{"formula": "BeZn3Se2Te2", "sg": "Pmm2, orthorhombic", "xc": "r2SCAN meta-GGA", "lowest ω_opt(Γ) (< 0 if imaginary) [1/cm]": 51.33, "one-third of the trace of the high-frequency dielectric tensor": 6.954, "directionally averaged long-wavelength refractive index": 2.637}
{"formula": "AgMg2GaO4", "sg": "I-42m, tetragonal", "xc": "DFT (PBEsol)", "remark": "without LO-TO splitting", "maximum zone-center phonon frequency (no LO-TO splitting) [1/cm]": 630}